Within r²SCAN+rVV10, a substitutional Ag impurity at the Ni site (Ag_{Ni}) in Ir2CoNiAl4 intermetallic [P4/mmm, no. 123] (1 of 4 replaced) is found to have an electronic density of states near the Fermi level (within about 0.4 eV) of 0.295 states/eV per atom, a DOS spin polarization near EF of 19.85 %, a net μ_spin per cell of 3.34 μB and a highest spin moment of any atom of 1.091 μB.

A neutral Nb vacancy (V_{Nb}) (site 2 of 4) in Nb7Mo intermetallic [P4/mmm, no. 123] (32 atoms per supercell) was studied in r²SCAN+SOC, where its electronic density of states near the Fermi level (within about 0.4 eV) equals 1.196 states/eV per atom.

A (0001) slab of ScTi3In3 intermetallic [P63/m, no. 176] (11.7 Å thick layer) was studied in r²SCAN+SOC, where its work function equals 4.1 eV.

Within AM05, a (001) slab of Zr2ZnC (zirconium zinc carbide) [Cmcm, no. 63] (4.5 Å thick layer) is found to have a work function of 3.0 eV.

MgCdHgS3 (magnesium cadmium mercury sulfide) [Imm2, no. 44] was studied in HSE06, where its unit-cell parameter a equals 4.131 Å, its b lattice parameter equals 4.132 Å, its unit-cell edge length c equals 17.34 Å, its mass density equals 4.866 g/cm^3, its average nearest-neighbour interatomic distance equals 2.504 Å and its shortest interatomic distance equals 2.458 Å.

Within HSE06, AgCu3 [Imma] (remark: doubtful: it includes the strain energy of another functional's geometry) is found to have a heat of formation of 0.1 eV per atom.

Fe substituting for Sn in SnGeSi2O8 [P2] (1 in 4) was studied in DD-RSH-CAM, where its calculated electronic gap between occupied and empty levels equals 2.410 eV, its net μ_spin per cell equals 4 μB and its highest spin moment of any atom equals 4.177 μB.

Within PBEsol, a substitutional Mg impurity at the Ti site (Mg_{Ti}) (site 2 of 4) in Ti9NbZn2 intermetallic [P4/mmm, no. 123] (1 of 18 replaced) is found to have an electronic density of states near the Fermi level (within about 0.4 eV) of 1.273 states/eV per atom.

Sc5SiSe4S [C2/m, no. 12] was studied in r2SCAN, where its mass density equals 4.190 g/cm^3, its average nearest-neighbour interatomic distance equals 2.656 Å, its unit-cell parameter a equals 12.09 Å, its b lattice parameter equals 5.449 Å, its unit-cell edge length c equals 7.607 Å and its interaxial angle β in the conventional cell equals 108.2 degrees.

Within optPBE-vdW, a (010) slab of SrMg3SnN4 (strontium magnesium tin nitride) [Cm, no. 8] (5.2 Å thick layer) (remark: doubtful) is found to have a work function of 4.1 eV.

Within r2SCAN, a neutral Ni vacancy (V_{Ni}) (site 1 of 2) in CoNi2CuAl4 intermetallic [P4mm, no. 99] (32-atom cell, μi = μi(pure element)) (remark: doubtful) is found to have an E_form of 1.3 eV.

Within vdW-DF, a (110) slab of IrPtSi (iridium platinum silicide) [F-43m, no. 216] (11.9 Å thick layer) is found to have an electronic density of states near the Fermi level (within about 0.2 eV) of 0.436 states/eV per atom.

Within r2SCAN, Ni3Zn intermetallic [I4/mmm, no. 139] is found to have an electronic density of states near the Fermi level (within about 0.4 eV) of 0.777 states/eV per atom, a DOS spin polarization near EF of -50.42 % and a highest spin moment of any atom of 0.512 μB.

Within r2SCAN, a substitutional In impurity at the Pd site (In_{Pd}) in K2PdF3Cl [Amm2, no. 38] (1 of 4 replaced) is found to have a net μ_spin per cell of 1 μB and a highest spin moment of any atom of 0.760 μB.

Within HSE06, a sheet of Mg2SeI2 is found to have an EA of 3.3 eV.

Within HSE06, a substitutional Sb impurity at the Pt site (Sb_{Pt}) in CaPt2O4 (calcium platinum oxide) [P42/mmc, no. 131] (1 of 8 replaced) is found to have an energy of substitution of -3.0 eV.

Within HSE12s, neutral interstitial Li (Li_{i}) in RbAgPtF6 (rubidium silver platinum fluoride) [P312, no. 149] (27 atoms per supercell) (remark: doubtful) is found to have a net μ_spin per cell of 0.000 μB and a highest spin moment of any atom of 0.002 μB.

Within HSE06, a neutral Ta vacancy (V_{Ta}) (6-fold site) in Zr2Ta4C5Si [Pm, no. 6] (24 atoms per supercell) is found to have an electronic density of states near the Fermi level (within about 0.4 eV) of 0.228 states/eV per atom.

Within rMS-RPBEl, a (110) slab of yttrium tantalate (YTaO4) [I41md, no. 109] (12.2 Å thick layer) is found to have an E_vac − E_VBM of 6.8 eV.

Within LDA, a substitutional Nb impurity at the Ta site (Nb_{Ta}) in thoreaulite (Ta2SnO6) (1 of 8 replaced) is found to have a calculated widest band gap in the vicinity of the Fermi level of 2.092 eV and a calculated electronic gap between occupied and empty levels of 2.092 eV.

Ag substituting for Zn in ZnCdTe2 [R3m] (1 in 7) was studied in vdW-DF-cx, where its calculated widest band gap in the vicinity of the Fermi level equals 0.867 eV and its calculated electronic gap between occupied and empty levels equals 0.000 eV.

A (100) slab of lead(IV) oxide (PbO2) [C2/m, no. 12] (7.8 Å thick layer) was studied in HSE06, where its EA equals 7.1 eV.

A (10-10) slab of ScPdP (scandium palladium phosphide) [P-62m, no. 189] (11.3 Å thick layer) was studied in HISS, where its electronic density of states near the Fermi level (within about 0.2 eV) equals 0.379 states/eV per atom.

Ti3CuAg2S8 [R-3m] was studied in PBEsol, where its polycrystalline transverse sound velocity equals 1.914 km s⁻¹ and its elastic-constant Debye temperature TD equals 243.8 K.